First-principles data

compound & space group & case & method & remark & result \\
\hline
non-crystalline In–Ga–Zn oxide with [In]:[Ga]:[Zn] = 3:2:1 & - & O atom (bonded to 1 In and 2 Ga; 3.25 Å from the defect) at an O vacancy (charge 0; the missing O was bonded to 3 In; nearest metals In at 1.7 Å, In at 2.0 Å, In at 2.3 Å, Ga at 3.0 Å and Ga at 3.5 Å) & LAK on r²SCAN geometries & such values missed their lab check; a learned potential made the glass & quadrupole coupling C_Q of ¹⁷O 4.27 MHz \\
transition state of the gas-phase ligand exchange Ti(CH3)2Cp2 + Si2H6 → TiH(CH3)Cp2 + CH3SiH2SiH3 & - & along the singlet reaction coordinate & ωB97X-D3(BJ) & - & Ti-C distance (breaking bond) 2.70 Å; Ti-C Mayer bond order (breaking bond) 0.34; Si-H distance (breaking bond) 1.64 Å; Si-H Mayer bond order (breaking bond) 0.39; Ti-H distance (forming bond) 1.72 Å; Ti-H Mayer bond order (forming bond) 0.48 \\
amorphous In-Ga-Zn oxide (In:Ga:Zn = 1:4:1) & - & Ga atom (bonded to 4 O at 1.81 to 1.87 Å) (the 3rd highest in coupling of 3 such), defect-free, quenched sample 6 & r²SCAN with semicore states & such values missed their lab check; a learned potential made the glass & quadrupole coupling C_Q of ⁷¹Ga -13.3 MHz \\
molybdenum monophosphide (MoP) & P$\bar{6}$m2 & Y$_\text{Mo}$, rich limits from the elemental reference phases or the onset of spontaneous vacancy formation, neglecting secondary compound phases & RPBE on r²SCAN geometries & not checked against measurements & solution energy (Mo-rich, Y from bulk Y) 0.52 eV; solution energy (P-rich, Y from bulk Y) -0.73 eV \\
germanium-I & - & (C$_\text{Ge}$ + Bi$_\text{Ge}$) complex, at the measured lattice, charge 0, spin 1/2, about C3v symmetry, nucleus: Ge with 4 Ge at 2.45 Å, 10.5 Å from the atom with the most spin, mean of 3 alike & HSE06 hybrid DFT & - & net spin on the atom (in its Voronoi cell) 0.008 electrons; net s spin on the atom (in its PAW sphere) 0.002 electrons; net p spin on the atom (in its PAW sphere) 0.002 electrons \\
Ce-substituted α-Ga$_{2}$O$_{3}$ (R-3c, 1.56% Ce on the Ga site, 6.5×10²⁰ cm⁻³) & - & periodically repeated neutral dopants, lattice constants fixed at the undoped r2SCAN values, no SOC & TASK on r²SCAN geometries & the same calculation in HSE06 missed its lab check; dopant states pin the Fermi level, so the carrier count is an estimate & optical effective mass (undoped host with as many electrons in rigid bands) 0.315 m_e; unscreened plasma energy (undoped host with as many electrons in rigid bands) 0.694 eV \\
gaseous Ru(acac)2 & - & name: bis(acetylacetonato)ruthenium & G0W0@ωB97X-D3(BJ)//ωB97X-D3(BJ) & not checked against measurements & binding energy of occupied level 25 (counted from the highest, with levels of like energy grouped) 16.3 eV; binding energy of occupied level 26 (counted from the highest, with levels of like energy grouped) 16.6 eV; binding energy of occupied level 27 (counted from the highest, with levels of like energy grouped) 17.1 eV; binding energy of occupied level 28 (counted from the highest, with levels of like energy grouped) 17.9 eV; binding energy of occupied level 29 (counted from the highest, with levels of like energy grouped) 19.2 eV; binding energy of occupied level 30 (counted from the highest, with levels of like energy grouped) 22.5 eV \\
the aqueous cleavage of the Sn-O bond of Sn(OH)3-OSn(OH)3 (a cluster model of SnO2) by acid hydrolysis with H3O⁺ & - & 2 further explicit waters, etchant at 1 mol/L, hydrolysis & ωB97M-V/C-PCM//B3LYP-D4 & this method missed its lab check; rough, as its top isn't a saddle; the metal has fewer neighbors than in many solids, so may react far more easily than its film; the metal may hold too few waters; ωB97M-V's barriers on metals are below measured ones; forms with a further bridge, which can be much lower, were left out & Gibbs energy barrier at 25 °C (largest rise from the reactants or any minimum reached first) 62.5 kJ/mol; log10 of the Eyring rate per bond in s⁻¹ (25 °C, 1 mol/L of etchant) 1.9 \\
Si$_{2}$H$_{6}$* ⟶ SiH$_{3}$SiH$_{2}$* + H* on a 5.1 nm⁻² F-precovered, Si-terminated IrSi(011) surface (b < a < c) & - & periodic surface cell of 1.57 square nanometres & rev-vdW-DF2 & this method missed its lab check on clean surfaces' barriers; any barrier to entering the layer is left out & energy of the transition state relative to the gas-phase reactant -0.71 eV \\
otherwise clean silicon(001)-2×1 with a top layer of germanium & - & band of the symmetric Si-H stretch of SiH2 bonded to two Ge (one mode per cell) at the reacting site before the step SiH2* → SiH* + H* (bridging neighbouring atoms of two dimers in one row (Ge and Ge)), slab model with a cell area of 2.4 nm² & DFT (PBEsol) & not checked against measurements & infrared intensity (per cell, field normal to the surface) 20 km/mol \\
polar orthorhombic (Pca21) HfO2 with Y on 6.25% of the cation sites and Ta on 6.25% of the cation sites & - & (001) film at -2% biaxial strain, one quasi-random Hf28Y2Ta2O64 cell, uniform polarization reversal through the tetragonal structure & DFT (PBEsol) & not checked against measurements & switching barrier 87.8 meV per formula unit; energy of the reversed state relative to the start, with the dopants left in place -3.7 meV per formula unit; spontaneous polarization (half the charge switched along c) 59.6 μC/cm² \\
HfO2 & Pca21 & N on O's site next to interstitial H, charge -1, spin 1/2, on the O site with 3 Hf at a mean 2.10 Å, about C1 symmetry, nucleus: H with 1 N at 1.02 Å and 2 Hf at 2.37 to 2.41 Å, part of the defect, 2.76 Å from the atom with the most spin & PBEsol on HSE06 geometries & this charge is never the stable one; the electron may be partly the host's own & isotropic ¹H hyperfine coupling a 1.65 MHz; axial ¹H hyperfine coupling b (A∥ = a + 2b) 1.18 MHz; net spin on the atom (in its Voronoi cell) 0.006 electrons \\
free-standing (011) slab of polar orthorhombic (Pca21) ZrO$_{2}$ with 8 cation layers & - & polar axis [001], NH occupying surface O sites at a coverage of 1 per 38 Å² on each face & one-shot HSE06 on r²SCAN+rVV10 orbitals and geometries & not checked against measurements & energy of the crystal that it was cut from relative to the bulk monoclinic (P21/c) phase 62.4 meV per cation \\
a Si dangling bond (backed by two O and one Ge) near the interface of SiO2 on Ge(001) & - & 1.1 Å into the amorphous SiO2 from interface 2 & HISS & one site in one model; a nearby site is lower; a lower state of another sort isn't counted; the same calculation in HSE06 missed its lab check & effective correlation energy U (charge 0) -0.03 eV \\
hexagonal lanthanum(III) oxide & P$\bar{3}$m1 & (H$_\text{i}$ + Zr$_\text{La}$) complex, 0 charge state, on the oxygen site with 4 lanthanum neighbors between 2.37 and 2.45 Å & r2SCAN meta-GGA & such values missed their lab check, which had only other elements & initial-state La 3d binding-energy shift from the perfect crystal (one atom 1.9 Å from the defect's centre) 0.04 eV; initial-state La 3d binding-energy shift from the perfect crystal (mean over 2 atoms 3.3 Å from the defect's centre, the lower in value of 2 sorts there) 0.02 eV; initial-state La 3d binding-energy shift from the perfect crystal (one atom 3.3 Å from the defect's centre, the higher in value of 2 sorts there) 0.21 eV; initial-state La 3d binding-energy shift from the perfect crystal (one atom 3.4 Å from the defect's centre) 0.19 eV; initial-state La 3d binding-energy shift from the perfect crystal (one atom 4.3 Å from the defect's centre) 0.24 eV; initial-state La 3d binding-energy shift from the perfect crystal (one atom 4.4 Å from the defect's centre) -0.23 eV \\
short-circuited Rh(111)/Hf$_{0.5}$Zr$_{0.5}$O$_{2}$(111)/Rh(111) capacitor with the film in the ferroelectric Pca2_1 phase & - & 6 cation planes thick, ordered alloy, fcc Rh strained to fit the film, abrupt single-domain model, polarization counted from cubic fluorite, with 1 O added for each outermost cation at its top interface, at the top electrode & spin-polarized r²SCAN+rVV10 on geometries relaxed without spin & the same calculation in r2SCAN+rVV10 missed its lab check; includes any change in the interface's bonding & change in the electron barrier on polarization switching (pointing away from the electrode minus toward it) -0.13 eV \\
dissociation of adsorbed Si$_{3}$H$_{8}$ into SiH$_{3}$SiHSiH$_{3}$* and H* on the Ru/Si-terminated (110) surface of CsCl-type RuSi at an O precoverage of 12.3 nm⁻² & - & periodic surface cell of 0.97 square nanometres & RPBE//rev-vdW-DF2 & the layer has a lower arrangement that the search missed; the barrier may be too high, as the path starts above the reactants' lowest state; the surface itself rearranges; counts from the reactant's rearranged layer; the top may be too high, as its layer is in a higher form than the reactant's; the search may have missed a lower arrangement of the layer; may include a further rebuilding of the surface; a lower path, on which other bonds change too, may exist; the clean surface was searched harder than the layer; it binds differently on the clean surface & energy of the transition state less that on the clean surface, both relative to the gas 3.04 eV \\
the reaction SiH3Cl* → SiH3* + Cl* on Si-terminated MnP-type RhSi(011) (axes b < a < c) precovered with 10.1 F per nm² & - & 1.58 nm² cell & harmonic transition-state theory on optB88-vdW//rev-vdW-DF2 & the same calculation in rev-vdW-DF2 missed its lab check on clean surfaces' barriers; the layer has a lower arrangement that the search missed; the barrier may be too high, as the path starts above the reactants' lowest state; the surface itself rearranges; counts from the reactant's rearranged layer; the top may be too high, as its layer is in a higher form than the reactant's; may include a further rebuilding of the surface; a lower path, on which other bonds change too, may exist; DFT didn't follow the whole path & log10 of the reaction probability per collision from the gas (300 °C, if the layer doesn't block it) -27.7 \\
an O vacancy near the interface of SiO2 on the polar faces of 4H-SiC (model 3) & - & 0.8 Å into the amorphous SiO2 from interface 1, the Si face, (0001), of 4H-SiC against SiO2, at a site bonded to 2 Si & HSE06 hybrid DFT & one site in one model; one charge is only metastable; this method missed its lab check; includes rebonding & mass-weighted displacement ΔQ between the charge states (+2/0) 8.1 amu^½ Å \\
acid hydrolysis of the Si-O bond in Si(OH)$_{2}$F-OH by aqueous H$_{3}$O⁺ & - & 3 extra explicit H2O, [etchant] = 1 M, associative pathway & PBE0-D3(BJ)/SMD//B3LYP-D4 & this method missed its lab check; probably too high, as the hydronium must stay beside the bond & Gibbs energy of the reactant complex relative to the separated reactants (25 °C) 23.3 kJ/mol; Gibbs energy of the first intermediate relative to the separated reactants (adduct, 25 °C) 64.3 kJ/mol; Gibbs energy of the second intermediate relative to the separated reactants (adduct, 25 °C) 60.2 kJ/mol; Gibbs energy of the third intermediate relative to the separated reactants (adduct, 25 °C) 63.4 kJ/mol; Gibbs energy of the fourth transition state relative to the separated reactants (Si-O breaks, 25 °C) 63.9 kJ/mol; Gibbs energy of the product complex relative to the separated reactants (25 °C) 21.0 kJ/mol \\
bare W(110) & - & surface W atom (bonded to 10 W, and to Se of the adsorbate; level with the adsorbate-free surface's top heavy atom; one of 3 alike) beside reacted H2Se (split into Se (on W) and 2 × H (on W)), coverage 0.88 per nm² & RPBE ΔSCF on r²SCAN+rVV10 geometries & its lab check passed, but had no case like this; other products may be lower & core-level W 4f7/2 binding energy (from the Fermi level, calibrated to one measured line) 31.23 eV; core-level W 4f7/2 binding-energy shift (relative to the substrate's own line) -0.16 eV \\
yttrium and phosphorus co-doped Hf$_{0.5}$Zr$_{0.5}$O$_{2}$, monoclinic P21/c polymorph, 6.25% and 6.25% of cation sites respectively & - & zero stress, one Hf$_{14}$Zr$_{14}$Y$_{2}$P$_{2}$O$_{64}$ special quasirandom structure (SQS) & r²SCAN+rVV10 & not checked against measurements & energy relative to the polar Pca21 phase -36.6 meV per formula unit \\
gallium zinc oxide (amorphous, 2 Ga per 1 Zn) & - & O atom (bonded to 2 Ga and 1 Zn; 3.14 Å from the defect) at an O vacancy holding one H (charge -1; as H on metal; the missing O was bonded to 3 Ga; nearest metals Ga at 1.5 Å, Ga at 1.7 Å, Ga at 2.1 Å, Zn at 3.6 Å and Ga at 3.6 Å) & r2SCAN meta-GGA & such values missed their lab check; a learned potential made the glass; metals trap two of the electrons & quadrupole coupling C_Q of ¹⁷O 4.84 MHz; field-gradient asymmetry η 0.80 \\
alpha-aluminium oxide & - & (Cu$_\text{i}$ + Ga$_\text{Al}$) complex, charge 0, spin 1/2, about C3 symmetry, nucleus: Cu with 1 Ga at 2.10 Å, 6 O at 2.12 to 2.17 Å and 1 Al at 2.28 Å, part of the defect, 2.1 Å from the atom with the most spin & r²SCAN on HSE06 geometries & transition-metal guests' couplings missed their lab check; this charge is never the stable one; the orbital term is left out, and may be large & axial ⁶³Cu hyperfine coupling b (A∥ = a + 2b) 81.3 MHz \\